* dissociation of cyclo[CH2CH2CH2CH2CH2]* into cyclo[CH2CH2CH2CH2CH]* and H* on the Ru/Si-terminated (110) slab of CsCl-type RuSi: harmonic transition-state theory on r²SCAN+rVV10//rev-vdW-DF2 (remark: the same calculation in rev-vdW-DF2 missed its lab check on barriers) lg(k_fwd/s⁻¹) at 200 °C 1.8, lg(k_fwd/s⁻¹) at 300 °C 3.7, lg(k_fwd/s⁻¹) at 400 °C 5.0, 300 °C reverse rate constant per site at unit coverages, log10(k/s⁻¹) 9.0, log10 of the reactive sticking probability at 300 °C -7.0
* reaction Rh(hfac)(CO)* → Rh(hfac)* + CO* on Rh(111), hfac: hexafluoroacetylacetonate: harmonic transition-state theory on RPBE//rev-vdW-DF2 lg(k_fwd/s⁻¹) at 200 °C 6.8, lg(k_fwd/s⁻¹) at 300 °C 7.8, lg(k_fwd/s⁻¹) at 400 °C 8.5, 300 °C reverse rate constant per site at unit coverages, log10(k/s⁻¹) 9.8
* the reaction COH* → CO* + H* on Al/Rh-terminated RhAl(110): harmonic transition-state theory on r²SCAN+rVV10//rev-vdW-DF2 (remark: the same calculation in rev-vdW-DF2 missed its lab check on barriers) lg(k_fwd/s⁻¹) at 200 °C 5.4, lg(k_fwd/s⁻¹) at 300 °C 6.8, lg(k_fwd/s⁻¹) at 400 °C 7.8, 300 °C reverse rate constant per site at unit coverages, log10(k/s⁻¹) -9.1
* reaction COH* → OH* + C* on N-terminated ε-TaN(10-11): harmonic transition-state theory on r²SCAN+rVV10//rev-vdW-DF2 (remark: the same calculation in rev-vdW-DF2 missed its lab check on barriers) lg(k_fwd/s⁻¹) at 200 °C 4.9, lg(k_fwd/s⁻¹) at 300 °C 6.3, lg(k_fwd/s⁻¹) at 400 °C 7.3, 300 °C reverse rate constant per site at unit coverages, log10(k/s⁻¹) -6.3
* elementary step *SiCl2 → *SiCl + *Cl over Sc/Si-terminated ScSi(010) (lattice parameters ordered c < a < b): harmonic transition-state theory on RPBE//rev-vdW-DF2 (remark: the barrier may be far too high, as the path may not begin at the reactant's lowest pose; only an estimate, as no saddle converged) lg(k_fwd/s⁻¹) at 200 °C 8.5, lg(k_fwd/s⁻¹) at 300 °C 9.2, lg(k_fwd/s⁻¹) at 400 °C 9.8, log10 of the reactive sticking probability at 300 °C 0.0
* cleavage of hydrogen from surface-bound CH2NH2, with CHNH2 and H both staying adsorbed, on RuAl(100) terminated by aluminum: harmonic transition-state theory on r²SCAN+rVV10//rev-vdW-DF2 (remark: the same calculation in rev-vdW-DF2 missed its lab check on barriers) lg(k_fwd/s⁻¹) at 200 °C -4.2, lg(k_fwd/s⁻¹) at 300 °C -1.0, lg(k_fwd/s⁻¹) at 400 °C 1.2, 300 °C reverse rate constant per site at unit coverages, log10(k/s⁻¹) 8.6
* Pt(CH2)(CH3)* dissociation into Pt(CH3)* and CH2* on Pt(111): harmonic transition-state theory on optB88-vdW//rev-vdW-DF2 (remark: the same calculation in rev-vdW-DF2 missed its lab check on barriers) lg(k_fwd/s⁻¹) at 200 °C 4.9, lg(k_fwd/s⁻¹) at 300 °C 6.2, lg(k_fwd/s⁻¹) at 400 °C 7.2, 300 °C reverse rate constant per site at unit coverages, log10(k/s⁻¹) 9.6
* the reaction cyclo[CCCH2CH2CCHCH2CH2]* + O* → cyclo[CCCH2CH2CHCCH2CH]* + OH* on Ir(211): harmonic transition-state theory on optB88-vdW//rev-vdW-DF2 (remark: the same calculation in rev-vdW-DF2 missed its lab check on barriers; the barrier may be too low, as DFT didn't follow the whole path) common logarithm of the rate constant of the forward reaction in s⁻¹ per site, at 200 °C and unit coverages -9.8, common logarithm of the rate constant of the forward reaction in s⁻¹ per site, at 300 °C and unit coverages -5.8, common logarithm of the rate constant of the forward reaction in s⁻¹ per site, at 400 °C and unit coverages -3.0, 300 °C reverse rate constant per site at unit coverages, log10(k/s⁻¹) -5.4
* dissociation of adsorbed Pt(CH2CHCH2) into adsorbed Pt and CH2CHCH2 on the Si-terminated (011) surface of PtSi (lattice parameters b < a < c): harmonic transition-state theory on rev-vdW-DF2 (remark: this method missed its lab check on barriers) lg(k_fwd/s⁻¹) at 200 °C 7.4, lg(k_fwd/s⁻¹) at 300 °C 8.3, lg(k_fwd/s⁻¹) at 400 °C 8.8, 300 °C reverse rate constant per site at unit coverages, log10(k/s⁻¹) 11.8
* CH3Cl* → CH3* + Cl* on Al/Ni-terminated NiAl(110): harmonic transition-state theory on optB88-vdW//rev-vdW-DF2 (remark: the same calculation in rev-vdW-DF2 missed its lab check on barriers) lg(k_fwd/s⁻¹) at 200 °C 5.6, lg(k_fwd/s⁻¹) at 300 °C 7.0, lg(k_fwd/s⁻¹) at 400 °C 8.0, 300 °C reverse rate constant per site at unit coverages, log10(k/s⁻¹) 1.5, log10 of the reactive sticking probability at 300 °C -4.6
* cleavage of nitrogen from surface-bound HCN, with CH and N both staying adsorbed, on Mo3Si(110) terminated by silicon: harmonic transition-state theory on rev-vdW-DF2 (remark: this method missed its lab check on barriers) lg(k_fwd/s⁻¹) at 200 °C 4.2, lg(k_fwd/s⁻¹) at 300 °C 5.8, lg(k_fwd/s⁻¹) at 400 °C 6.9, 300 °C reverse rate constant per site at unit coverages, log10(k/s⁻¹) 5.7, log10 of the reactive sticking probability at 300 °C 0.0
* the reaction CHCHCHCHCH* → CHCHCHCCH* + H* on Cu(111): harmonic transition-state theory on rev-vdW-DF2 (remark: this method missed its lab check on barriers; the barrier may be too low, as DFT didn't follow the whole path) lg(k_fwd/s⁻¹) at 200 °C 0.9, lg(k_fwd/s⁻¹) at 300 °C 3.2, lg(k_fwd/s⁻¹) at 400 °C 4.8, 300 °C reverse rate constant per site at unit coverages, log10(k/s⁻¹) 5.4
* MoO2Br2(ads) → MoO2Br(ads) + Br(ads) on Mo(110) at a H precoverage of 5.3 nm⁻², A = 1.12 nm²: harmonic transition-state theory on RPBE//rev-vdW-DF2 (remark: it may split as it lands; may be too fast, as any rise to the separated fragments isn't counted) lg(k_fwd/s⁻¹) at 200 °C 8.0, lg(k_fwd/s⁻¹) at 300 °C 8.8, lg(k_fwd/s⁻¹) at 400 °C 9.3
* elementary step *SiH2Br → *SiH2 + *Br on the Si/Ti-terminated (131) facet of TiSi2 (C54 structure, a < b < c): harmonic transition-state theory on RPBE//rev-vdW-DF2 lg(k_fwd/s⁻¹) at 200 °C 12.3, lg(k_fwd/s⁻¹) at 300 °C 12.4, lg(k_fwd/s⁻¹) at 400 °C 12.4, 300 °C reverse rate constant per site at unit coverages, log10(k/s⁻¹) 4.0
* Ru(C2H5)(CO)2* dissociation into Ru(CO)2* and C2H5* on Ru(0001): harmonic transition-state theory on optB88-vdW//rev-vdW-DF2 (remark: the same calculation in rev-vdW-DF2 missed its lab check on barriers) lg(k_fwd/s⁻¹) at 200 °C 4.7, lg(k_fwd/s⁻¹) at 300 °C 6.3, lg(k_fwd/s⁻¹) at 400 °C 7.4, 300 °C reverse rate constant per site at unit coverages, log10(k/s⁻¹) 8.1
* NH3* + O* → NH2* + OH* step on the (110) surface of CoAl with mixed Al/Co termination: harmonic transition-state theory on r²SCAN+rVV10//rev-vdW-DF2 (remark: the same calculation in rev-vdW-DF2 missed its lab check on barriers; a lower minimum lies just before the saddle; the slab's lower magnetic state isn't used) common logarithm of the rate constant of the forward reaction in s⁻¹ per site, at 200 °C and unit coverages 3.9, common logarithm of the rate constant of the forward reaction in s⁻¹ per site, at 300 °C and unit coverages 5.4, common logarithm of the rate constant of the forward reaction in s⁻¹ per site, at 400 °C and unit coverages 6.4
* decomposition HCHO* → HCO* + H* over MnP-structured RhSi (011), Si termination, axes b < a < c: harmonic transition-state theory on optB88-vdW//rev-vdW-DF2 (remark: the same calculation in rev-vdW-DF2 missed its lab check on barriers) lg(k_fwd/s⁻¹) at 200 °C 3.6, lg(k_fwd/s⁻¹) at 300 °C 5.2, lg(k_fwd/s⁻¹) at 400 °C 6.3, 300 °C reverse rate constant per site at unit coverages, log10(k/s⁻¹) 7.9, log10 of the reactive sticking probability at 300 °C 0.0
* reaction AlH2(Cp)* → AlH(Cp)* + H* on Al/Ir-terminated IrAl(110): harmonic transition-state theory on RPBE//rev-vdW-DF2 (remark: a bond is so stretched that an adsorbate may be little more than its pieces; the saddle has no imaginary mode on a rigid slab) lg(k_fwd/s⁻¹) at 200 °C 11.0, lg(k_fwd/s⁻¹) at 300 °C 11.4, lg(k_fwd/s⁻¹) at 400 °C 11.6
* reaction CH3C* → CH3* + C* on Si-terminated hexagonal MoSi2(10-11): harmonic transition-state theory on r²SCAN+rVV10//rev-vdW-DF2 (remark: the same calculation in rev-vdW-DF2 missed its lab check on barriers) lg(k_fwd/s⁻¹) at 200 °C -7.8, lg(k_fwd/s⁻¹) at 300 °C -4.1, lg(k_fwd/s⁻¹) at 400 °C -1.6, 300 °C reverse rate constant per site at unit coverages, log10(k/s⁻¹) -6.5
* CH3I* → CH3* + I* on Co/Si-terminated CoSi(100): harmonic transition-state theory on RPBE//rev-vdW-DF2 lg(k_fwd/s⁻¹) at 200 °C 5.6, lg(k_fwd/s⁻¹) at 300 °C 6.8, lg(k_fwd/s⁻¹) at 400 °C 7.6, 300 °C reverse rate constant per site at unit coverages, log10(k/s⁻¹) -0.8, log10 of the reactive sticking probability at 300 °C -5.7
* cyclo[C(CH2CH3)(SiI3)CHCHCHCH](ad) → C2H5C5H4(ad) + SiI3(ad) step on the Si termination of IrSi(011) (unit cell with b < a < c): harmonic transition-state theory on optB88-vdW//rev-vdW-DF2 (remark: the same calculation in rev-vdW-DF2 missed its lab check on barriers) lg(k_fwd/s⁻¹) at 200 °C 4.2, lg(k_fwd/s⁻¹) at 300 °C 6.0, lg(k_fwd/s⁻¹) at 400 °C 7.3, 300 °C reverse rate constant per site at unit coverages, log10(k/s⁻¹) -7.2, log10 of the reactive sticking probability at 300 °C 0.0
* Zn(C2H5)(ads) → Zn(ads) + C2H5(ads) on Co(0001): harmonic transition-state theory on optB88-vdW//rev-vdW-DF2 (remark: the same calculation in rev-vdW-DF2 missed its lab check on barriers) lg(k_fwd/s⁻¹) at 200 °C 3.6, lg(k_fwd/s⁻¹) at 300 °C 5.0, lg(k_fwd/s⁻¹) at 400 °C 6.0, 300 °C reverse rate constant per site at unit coverages, log10(k/s⁻¹) 6.2
* the reaction SiHOCH3* → SiOCH3* + H* on Si-terminated HfSi(210) (axes b < c < a): harmonic transition-state theory on RPBE//rev-vdW-DF2 lg(k_fwd/s⁻¹) at 200 °C 7.9, lg(k_fwd/s⁻¹) at 300 °C 8.9, lg(k_fwd/s⁻¹) at 400 °C 9.6, 300 °C reverse rate constant per site at unit coverages, log10(k/s⁻¹) 11.5
* cleavage of hydrogen from surface-bound SiH2, with SiH and H both staying adsorbed, on NiSi2(111) terminated by silicon: harmonic transition-state theory on RPBE//rev-vdW-DF2 lg(k_fwd/s⁻¹) at 200 °C 9.7, lg(k_fwd/s⁻¹) at 300 °C 10.3, lg(k_fwd/s⁻¹) at 400 °C 10.7, 300 °C reverse rate constant per site at unit coverages, log10(k/s⁻¹) 8.9